formula, space group, theory, calculated smallest direct gap [eV]
HgCdSeTe, R3m, PBEsol0, 0.639